Computed values

* Cu2TiSe3 [C2/m], on the lattice of Cu2HfSe3: HISS+SOC calculated smallest direct gap 1.487 eV
* rhombohedral potassium niobium oxide [R3m]: r2SCANh calculated smallest direct gap 4.249 eV
* Ba4SnSiSe8 [Pm]: HISS calculated smallest direct gap 2.887 eV
* Zn6SeSTe4 [I222]: HSE06 calculated smallest direct gap 1.291 eV
* chalcopyrite zinc silicon arsenide, at 2 GPa: DD-RSH-CAM calculated smallest direct gap 1.739 eV; vs experiment: ZnSiAs2 (I-42d) at ambient pressure: smallest direct gap = 2.13 eV (300 K, A transition, electroreflectance)
* zinc-blende GaN [F-43m], at 6 GPa: HSE06 calculated smallest direct gap 3.215 eV; vs experiment: GaN (cubic, F-43m) at ambient pressure: band gap = 3.3 eV
* In2Al3Sb5 [R3m]: HSE06 calculated smallest direct gap 1.250 eV
* chalcopyrite BeSiN2 [I-42d]: HSE06 calculated smallest direct gap 4.868 eV